Computed values

CdSc2S4 [No. 39] | MACE-MPA-0 (machine-learned potential) | incompressibility: 25 GPa
CdSiCS [No. 156] | SevenNet-0 (machine-learned potential) | Voigt–Reuss–Hill shear modulus: 50.47 GPa | modulus of elasticity (Hill average): 133.2 GPa | stiffness matrix element C11: 185.5 GPa | stiffness matrix element C12: 78.42 GPa | stiffness matrix element C13: 78.03 GPa | stiffness matrix element C33: 288.9 GPa